Simulation summary

amorphous HfO2 slab, bare before O was replaced by 2 Cl at 0.8 per nm², recoil ejection of Cl from the surface, kick along the outward normal to the Cl atom, which has 2 Cl-Hf bonds to the surface and lies 0.44 Å below the highest atom, 1.19 nm² cell at 0 K, one trajectory after a recoil of 7.342 eV; r²SCAN molecular dynamics (remark: the fragment may still share charge with the slab where its flight was stopped; a learned potential made the glass); potential energy gained by the system at time 8.53 fs: 0.65 eV; potential energy gained by the system at time 17.82 fs: 1.72 eV; potential energy gained by the system at time 26.27 fs: 2.53 eV; potential energy gained by the system at time 37.38 fs: 3.35 eV; potential energy gained by the system at time 49.59 fs: 3.96 eV; potential energy gained by the system at time 62.9 fs: 4.46 eV